Calculated properties

HSE06 predicts that intermetallic Co2HfGa in No. 123 (+1.5% biaxial strain parallel to (001)) has a mean density of states in a window of roughly ±0.2 eV centred on EF of 0.380 states/eV per atom, an average Fermi velocity of 4.492 10⁵ m/s and a half-trace of the in-plane stress tensor (compression negative) of 4.668 GPa.
r2SCAN+D3(BJ) predicts that intermetallic BaMgAu2Al2 in No. 164 has a mean density of states in a window of roughly ±0.2 eV centred on EF of 0.393 states/eV per atom.
TM gives Hf4PtPd in P4/mmm (+1.2% uniaxial strain along [001]) a mean density of states in a window of roughly ±0.2 eV centred on EF of 0.560 states/eV per atom, an E_strain of 0.784 meV per atom and a uniaxial normal stress (compression negative) of 1.063 GPa.
AM05 predicts that SnPbSi (tin lead silicide) in No. 164 has a mean density of states in a window of roughly ±0.2 eV centred on EF of 0.267 states/eV per atom.
r²SCAN predicts that intermetallic ScZnGaAl in No. 47 has a mean density of states in a window of roughly ±0.2 eV centred on EF of 0.280 states/eV per atom, an average Fermi velocity of 8.132 10⁵ m/s, an intraband plasma frequency ωp (isotropic average) of 5.693 eV and a direction-averaged ρλ of 13.84 10⁻¹⁶ Ω m².
r2SCAN+SOC gives WVN (tungsten vanadium nitride) in No. 12 a mean density of states in a window of roughly ±0.2 eV centred on EF of 0.557 states/eV per atom.
r²SCAN gives intermetallic Ru3Rh2Al5 in No. 10 (same cell size and shape as Ru3Ni2Al5) a mean density of states in a window of roughly ±0.2 eV centred on EF of 0.509 states/eV per atom.
PBEsol gives YTiNi4Ga2 in P-6m2 a mean density of states in a window of roughly ±0.2 eV centred on EF of 0.740 states/eV per atom, a Hill-averaged shear modulus GH of 51.14 GPa, a VRH-averaged elastic modulus E of 136.2 GPa, an elastic stiffness constant C11 of 238.6 GPa, an elastic stiffness constant C12 of 114.6 GPa and an elastic stiffness constant C13 of 83.95 GPa.